DFT results

InNbO$_{4}$ (indium orthoniobate) (C2/m, #12), Lu-on-In substitution, 1/6 substitution | r²SCAN | substitution energy -5.18 eV
ordered Cd$_{0.4}$Zn$_{0.6}$S$_{0.4}$Te$_{0.6}$ (Cm, #8), In-on-Cd substitution (next to 4 Te), 1/6 substitution | LDA (remark: doubtful) | net spin moment of the cell 0.331 μB | largest spin moment on one atom 0.046 μB
Cs4CuAgAs2 (C2/m, no. 12) | PBEsol | longitudinal speed of sound in a polycrystal 2.266 km/s | transverse speed of sound in a polycrystal 1.097 km/s | elastic Debye temperature 113.0 K
WAlO4 (Cmmm), Ag substituting for W, 1 in 4 | PBEsol (remark: doubtful: a missing or small moment may come from starting with too little spin, or none) | substitution energy 5.22 eV
Zr2N2O (I4/mmm), (100) surface, 6.0 Å film | HSE06 | ionization energy 5.25 eV
Ti$_{2}$VNb$_{2}$Cr$_{2}$ (C2/m, #12) | PBEsol | volume 14.6 Å³/atom
(101)-oriented YPdAs$_{2}$ surface (P4/nmm, #129), t$_{film}$ = 11.1 Å | HSE12s (remark: doubtful: it includes the strain energy of another functional's geometry) | surface energy 0.86 J/m2
Ag2Cu2Al3 (R3m) | r²SCAN | lattice constant a 2.834 Å | lattice constant c 45.07 Å
ordered In$_{1.5}$Ga$_{0.5}$S$_{2}$Te (Cm, #8), As-on-S substitution (site 4 of 4), 1/12 substitution | r2SCAN+SOC | density of states within about 0.4 eV of the Fermi level 0.149 states/eV per atom
HfTiSnSe5S (Cm) | HSE06+D3 | density 5.765 g/cm³ | mean distance to the nearest neighbour 2.559 Å | lattice constant a 14.18 Å | lattice constant b 3.675 Å | lattice constant c 8.933 Å | β of the conventional cell 107.2 °
Si3C (P-6m2) | BEEF-vdW | density of states within about 0.4 eV of the Fermi level 0.128 states/eV per atom
ordered Sn$_{0.75}$Ge$_{0.25}$O$_{2}$ (C222, #21), neutral missing O atom (site 2 of 3), 36 atoms per supercell, pure elements as reference | SCAN+rVV10 (remark: doubtful: it includes the strain energy of another functional's geometry) | defect formation energy 4.28 eV
SrCoGa$_{5}$ (P4/mmm, #123), Hf-on-Sr substitution, 1/4 substitution | r²SCAN | density of states within about 0.4 eV of the Fermi level 0.332 states/eV per atom
V5S8 (C2/m), Ru substituting for V (site 1 of 3), 1 in 10 | PBEsol+DMFT | largest lasting moment of a d shell in the paramagnet 1.836 μB | largest instantaneous moment of a d shell 2.328 μB
MgCd2Te3 (P21), neutral Te vacancy (site 3 of 3), 24-atom cell | AM05 | calculated widest gap near the Fermi level 1.304 eV | calculated gap between filled and empty levels 1.304 eV
wolframite-type InVO4 (P2/c), (001) surface, 4.9 Å film | PBEsol+U | electron affinity 5.17 eV
(110)-oriented Ta$_{5}$W$_{4}$Cu surface (P4/mmm, #123), t$_{film}$ = 6.8 Å | SOGGA | work function 4.85 eV
CeNiB$_{4}$ (I4/mmm, #139), Ba-on-Ce substitution (21-fold site), 1/4 substitution | PBEsol | substitution energy 2.88 eV
(010)-oriented Cu$_{2}$CdGeS$_{3}$Te surface (Cm, #8), t$_{film}$ = 7.9 Å | HSE06 | mean distance to the nearest neighbour 2.296 Å | distance between the film's outermost nuclei 7.820 Å | shortest distance between two atoms 2.154 Å
D019 WIr$_{3}$, Fe-on-W substitution, 1/6 substitution | GAM | density of states within about 0.4 eV of the Fermi level 0.528 states/eV per atom | spin polarisation near the Fermi level 1.33 % | net spin moment of the cell 4.773 μB | largest spin moment on one atom 3.338 μB
HgGaTeI (P3m1, #156), atomically thin sheet, 2-layer | r2SCAN+D3(BJ) (remark: doubtful) | ionization energy 4.92 eV
(100)-oriented Fe$_{3}$Ir surface (Pmmn, #59), t$_{film}$ = 4.0 Å | optB88-vdW (remark: doubtful: it includes the strain energy of another functional's geometry) | surface energy 2.66 J/m2
CsKCdSn (Amm2), neutral Cs vacancy, 32-atom cell | PBEsol+D3 (remark: doubtful: the moment doesn't fit the electron count, so bands are partly filled on this k-mesh) | net spin moment of the cell 0.741 μB | largest spin moment on one atom 0.192 μB
FeGa$_{3}$ (iron trigallide) (P4$_{2}$/mnm, #136), N-on-Ga substitution (3-fold site), 1/24 substitution | PBEsol0 | calculated widest gap near the Fermi level 1.172 eV | calculated gap between filled and empty levels 1.172 eV
θ-Al2O3 (C2/m), (100) surface, 5.7 Å film | LDA (remark: doubtful: it includes the strain energy of another functional's geometry) | surface energy 0.91 J/m2; vs experiment: Al2O3 (phase not stated): mean surface energy 0.905 J/m² (face)
(010)-oriented VRh$_{5}$ surface (Cmmm, #65), t$_{film}$ = 16.9 Å | r²SCAN | mean distance to the nearest neighbour 2.596 Å | distance between the film's outermost nuclei 14.83 Å | shortest distance between two atoms 2.530 Å
ScCu$_{4}$ZnAl$_{2}$ (P4/mmm, #123), Cd-on-Al substitution (8-fold site), 1/8 substitution | r²SCAN | density of states within about 0.4 eV of the Fermi level 0.351 states/eV per atom
ScGeO (P4/nmm, #129), Se-on-O substitution, 1/8 substitution | HSE06 | substitution energy 6.47 eV
Hf$_{4}$Co$_{7}$Ge$_{6}$ (Im$\bar{3}$m, #229), Sc-on-Hf substitution, 1/8 substitution | PBEsol | substitution energy -0.37 eV
Au$_{7}$CdAg$_{2}$ (C2/m, #12) | N12 | density of states within about 0.4 eV of the Fermi level 0.262 states/eV per atom | energy of mixing from Au7Ag3 and Au7Cd3 in the C2/m structure -7.387 meV/atom
(001)-oriented Mg$_{4}$YAg surface (Pmma, #51), t$_{film}$ = 7.6 Å | HSE06 (remark: doubtful: it includes the strain energy of another functional's geometry) | surface energy 0.99 J/m2
WTiIr$_{2}$O$_{8}$ (Cmm2, #35), neutral missing O atom (site 2 of 4), cell size N$_{atoms}$ = 24 | PBEsol | density of states within about 0.4 eV of the Fermi level 0.172 states/eV per atom